Simulation summary

InGaZnO<sub>4</sub> (amorphous, low density, 5.24 g/cm³), O atom (bonded to 1 Ga and 2 Zn; to 1 In, 1 Ga and 2 Zn without the defect; 2.40 Å from the defect) at an O vacancy (charge +2; the missing O was bonded to 2 Ga and 1 Zn; nearest metals Ga at 2.2 Å, Zn at 2.3 Å, Ga at 2.6 Å, Zn at 3.0 Å and Ga at 3.3 Å) by r2SCAN (remark: such values missed their lab check; a learned potential made the glass; the structure isn't a minimum in HSE06; includes a lasting rearrangement of the glass) -> C_Q(¹⁷O) 5.57 MHz, quadrupole asymmetry parameter η 0.45
amorphous In-Ga oxide (In:Ga = 1:1), O atom (bonded to 1 In and 2 Ga; 3.02 Å from the defect) at an O vacancy (charge 0; the missing O was bonded to 2 In and 1 Ga; nearest metals Ga at 1.7 Å, In at 1.9 Å, In at 2.0 Å, Ga at 3.7 Å and In at 3.7 Å) by LAK on r²SCAN geometries (remark: such values missed their lab check; a learned potential made the glass; the structure isn't a minimum in HSE06) -> C_Q(¹⁷O) 5.46 MHz
amorphous In-Ga-Zn oxide (In:Ga:Zn = 2:1:2), O atom (bonded to 2 In and 1 Zn; 3.00 Å from the defect) at an O vacancy holding two H (charge 0; as two H on metals; the missing O was bonded to 2 In and 2 Zn; nearest metals In at 2.2 Å, In at 2.2 Å, Zn at 2.6 Å, Zn at 3.1 Å and In at 3.7 Å) by HSE06 on r²SCAN geometries (remark: such values missed their lab check; a learned potential made the glass; the sign means little, as η is near 1) -> C_Q(¹⁷O) 3.34 MHz
amorphous In-Ga-Zn oxide (In:Ga:Zn = 2:1:1), O atom (bonded to 3 In and 1 Ga at 1.95 to 2.44 Å), defect-free, quenched sample 4 by r2SCAN (remark: such values missed their lab check; a learned potential made the glass) -> C_Q(¹⁷O) 3.10 MHz, quadrupole asymmetry parameter η 0.49